First-principles data

[RPBE//rev-vdW-DF2] the reaction N2H4* → 2 NH2* on Mo(111): activation barrier from the adsorbed reactant = 0.28 eV, energy of the transition state relative to the gas-phase reactant = -0.42 eV
[rev-vdW-DF2] decomposition of surface-bound CH3C(CH)CHC(CH2)CH2 to surface-bound CH3C(C)CHC(CH2)CH2 and hydrogen adatom on Ru(10-15) (remark: this method missed its lab check): activation barrier from the adsorbed reactant = 0.27 eV